formula; space group; system; functional; remark; result
Hf9In2Al; P4/mmm, no. 123; V_In×, supercell size: 24 atoms; optB88-vdW; -; electronic DOS in a window of about ±0.4 eV centered on the Fermi energy 0.914 states/eV per atom
CaRu2P2; I4/mmm, no. 139; Mg_Ca, on 1 of 5 sublattice sites; DFT (r2SCAN); -; electronic DOS in a window of about ±0.4 eV centered on the Fermi energy 0.294 states/eV per atom
Mg5Sc6Al; Cmmm, no. 65; V_Sc× (next to 1 Al, 7 Mg and 6 Sc), supercell size: 36 atoms; DFT (LDA); -; electronic DOS in a window of about ±0.4 eV centered on the Fermi energy 1.027 states/eV per atom
aluminum (Al); P4132, no. 213; Ge_Al (site 1 of 2), on 1 of 40 sublattice sites; DFT (PBEsol); doubtful; electronic DOS in a window of about ±0.4 eV centered on the Fermi energy 0.390 states/eV per atom
BaPd2Sb2; P4/nmm, no. 129; Bi_Sb (4-fold site), on 1 of 12 sublattice sites; hybrid DFT (HSE06); -; electronic DOS in a window of about ±0.4 eV centered on the Fermi energy 0.429 states/eV per atom
YMnPt6; P4/mmm; Cu substituting for Pt (next to 4 Mn and 8 Pt), 1 in 24; DFT (PBEsol); -; "electronic DOS in a window of about ±0.4 eV centered on the Fermi energy 0.740 states/eV per atom; spin polarization near the Fermi level 18.84 %; maximum local spin moment 3.805 Bohr magnetons"
B2 VRu; Pm-3m; -; r²SCAN+rVV10; -; electronic DOS in a window of about ±0.4 eV centered on the Fermi energy 1.524 states/eV per atom
CdSnS2; P4/mmm, no. 123; Cd_i×, supercell size: 32 atoms; BEEF-vdW; -; electronic DOS in a window of about ±0.4 eV centered on the Fermi energy 0.199 states/eV per atom
Sc5TiRu6; Cmmm, no. 65; V_Ru× (next to 6 Ru, 7 Sc and 1 Ti), supercell size: 36 atoms; hybrid DFT (HSE06); -; electronic DOS in a window of about ±0.4 eV centered on the Fermi energy 0.475 states/eV per atom
TiTaO4; P21/c, no. 14; -; DFT (PBEsol); -; "electronic DOS in a window of about ±0.4 eV centered on the Fermi energy 0.531 states/eV per atom; spin polarization near the Fermi level 34.14 %; G_Hill 96.04 GPa; Hill-averaged Young's modulus 252.0 GPa; maximum local spin moment 0.400 Bohr magnetons; Poisson's ratio (Hill) 0.312"
Ta4W3Ir; Pmmm, no. 47; Ti_Ta (next to 2 Ir and 6 W), on 1 of 16 sublattice sites; hybrid DFT (HSE06); -; electronic DOS in a window of about ±0.4 eV centered on the Fermi energy 0.429 states/eV per atom
niobium nitride (NbN); P-62m, no. 189; -; hybrid DFT (HSE06); -; electronic DOS in a window of about ±0.4 eV centered on the Fermi energy 0.101 states/eV per atom
Sc8SnSb5; I-4, no. 82; Bi_Sb (site 1 of 2), on 1 of 10 sublattice sites; DFT (r2SCAN); -; electronic DOS in a window of about ±0.4 eV centered on the Fermi energy 0.923 states/eV per atom
TiVSi4; C2/m, no. 12; Vac_V×, supercell size: 36 atoms; hybrid DFT (HSE06); -; electronic DOS in a window of about ±0.4 eV centered on the Fermi energy 0.254 states/eV per atom
SnGe2Si5; P3m1, no. 156; Ge_i×, supercell size: 48 atoms; SCAN; -; electronic DOS in a window of about ±0.4 eV centered on the Fermi energy 0.209 states/eV per atom
TaMn4Ru; F-43m, no. 216; -; DFT (PBEsol); doubtful: the average over energy may be far from the value at the Fermi level itself, and can even change the other way; electronic DOS in a window of about ±0.4 eV centered on the Fermi energy 1.208 states/eV per atom
Ta4MoS3Se7; Cm; Sb substituting for S (site 1 of 3), 1 in 9; MS1; -; electronic DOS in a window of about ±0.4 eV centered on the Fermi energy 0.525 states/eV per atom
MgLa3Bi5; P63/mcm, no. 193; Mn_Mg, on 1 of 4 sublattice sites; DFT (r2SCAN); -; "electronic DOS in a window of about ±0.4 eV centered on the Fermi energy 0.533 states/eV per atom; spin polarization near the Fermi level 7.51 %; total spin moment ms of the cell 3.047 Bohr magnetons; maximum local spin moment 4.171 Bohr magnetons"
MgAgZn2Se4; I-42m, no. 121; Hg_Zn, on 1 of 8 sublattice sites; DFT (r2SCAN); -; electronic DOS in a window of about ±0.4 eV centered on the Fermi energy 0.522 states/eV per atom
L12 VCo3; -; Ga_Co, on 1 of 24 sublattice sites; hybrid DFT (HSE06); -; electronic DOS in a window of about ±0.4 eV centered on the Fermi energy 0.344 states/eV per atom
Ta3CN2; P-6m2; O substituting for N (site 1 of 2), 1 in 16; DFT (r2SCAN); -; electronic DOS in a window of about ±0.4 eV centered on the Fermi energy 0.322 states/eV per atom
La3Ir3Ga2; P21/m, no. 11; V_La× (8-fold site), supercell size: 32 atoms; vdW-DF-C09; -; electronic DOS in a window of about ±0.4 eV centered on the Fermi energy 0.636 states/eV per atom
Pd3In; Pm-3m, no. 221; Zn_In, on 1 of 8 sublattice sites; r²SCAN+SOC; -; electronic DOS in a window of about ±0.4 eV centered on the Fermi energy 0.732 states/eV per atom
ScFe2CP; Cmcm; Zr substituting for Sc, 1 in 6; DFT (LDA); -; electronic DOS in a window of about ±0.4 eV centered on the Fermi energy 0.570 states/eV per atom
ScZrRuGa; P4mm, no. 99; Ti_Sc, on 1 of 8 sublattice sites; hybrid DFT (HSE06); -; electronic DOS in a window of about ±0.4 eV centered on the Fermi energy 0.278 states/eV per atom
AgCu4; I4/mmm, no. 139; Ni_Cu (next to 12 Cu), on 1 of 20 sublattice sites; DFT (r2SCAN); -; electronic DOS in a window of about ±0.4 eV centered on the Fermi energy 0.307 states/eV per atom
copper germanide (Cu3Ge); P63/mmc, no. 194; V_Ge×, supercell size: 24 atoms; DFT (LDA); -; electronic DOS in a window of about ±0.4 eV centered on the Fermi energy 0.274 states/eV per atom
Sc8TiC6; P1; middle pair; DFT (PBEsol); -; "electronic DOS in a window of about ±0.4 eV centered on the Fermi energy 0.676 states/eV per atom; pair interaction energy E_int (negative values indicate attraction) -0.070 eV"
Sc3AlO; Pm-3m, no. 221; Ga_Al, on 1 of 8 sublattice sites; DFT (r2SCAN); -; electronic DOS in a window of about ±0.4 eV centered on the Fermi energy 0.650 states/eV per atom
YAlSn2; P4/mmm, no. 123; Al_i×, supercell size: 32 atoms; DFT (PBEsol); -; electronic DOS in a window of about ±0.4 eV centered on the Fermi energy 0.418 states/eV per atom
Sc2AlSi2; C2/m; -; r²SCAN+rVV10+SOC; -; electronic DOS in a window of about ±0.4 eV centered on the Fermi energy 0.437 states/eV per atom
Sc5Ru4Rh; P4/mmm, no. 123; Zr_Sc (site 2 of 3), on 1 of 20 sublattice sites; DFT (r2SCAN); -; electronic DOS in a window of about ±0.4 eV centered on the Fermi energy 0.679 states/eV per atom